With HSE06-D3(BJ)//r2SCAN+rVV10 with a ωB97M-V cluster correction, we obtain for the etch step (*O)2SiF2 + HF(g) + H2O(g) → (*O)SiF3 + *OH + H2O(g) (HF breaking the Si-O back bond, with H2O as the proton's relay; once the site has reacted with 1 HF) on a-SiO2 slab carrying 1.4 free OH per nm² of surface (central Si with r(Si–F) = 1.58, 1.58 Å and r(Si–O) = 1.59, 1.61 Å before reaction, scissile bond 1.61 Å, A_cell = 1.45 nm²) (remark: r2SCAN+rVV10 missed its lab check on barriers; one patch of a glass that a learned potential made; one site of one small amorphous model; the surface is metastable, as it has a lower form) an activation barrier (from the adsorbed state) of 1.12 eV, a transition-state energy (relative to the separated reactants) of -0.08 eV and a reverse barrier (from the adsorbed products) of 1.33 eV.